Calculated properties

Crystal, System, Theory, Remark, "E(+1/0) − EV, with EV of In0.5Ga0.5As [eV]", Distance below the In0.5Ga0.5As CBM of the Fermi level at which charge states +1 and 0 have equal formation energy [eV], Thermodynamic transition level ε(+1/0) relative to the valence band maximum of amorphous Al2O3 [eV], Depth of the (+1/0) defect level below the conduction band edge of amorphous Al2O3 [eV], "E(+1/-1) − EV, with EV of In0.5Ga0.5As [eV]", Distance below the In0.5Ga0.5As CBM of the Fermi level at which charge states +1 and -1 have equal formation energy [eV]
missing As atom near the interface of an Al2O3 film on In0.5Ga0.5As(110), "7.1 Å deep in In0.5Ga0.5As, measured from interface 1 (upper (110) face of In0.5Ga0.5As against Al2O3), 2 Ga + 2 In neighbours", DFT-HSE06, one site in one model; one charge is only metastable; this method missed its lab check, 0.74, -0.22, 4.77, 0.66, 0.59, -0.07